DFT results

Formula  Symmetry  System  Theory  Remark  Highest zone-center phonon frequency [cm⁻¹]
Ag₃Au  I4/mmm  -  HSE06  without LO-TO splitting  154
Cr₅W₃  P4/mmm  in the unit cell of V₃Cr₅  PBEsol  without LO-TO splitting  371